Calculated properties

Mo at the Σ9 (114)[1-10] symmetric tilt boundary in face-centred cubic Rh, sitting substitutionally on Rh positions, solute excess counted as 3.26 solute atoms per nm²
functional: r2SCAN
shortest Mo-Rh distance: 2.53 Å
shortest Mo-Mo distance: 2.69 Å
Bader charge of the Mo solute: 0.92 e
expansion normal to the boundary, relative to the clean one: 0.04 Å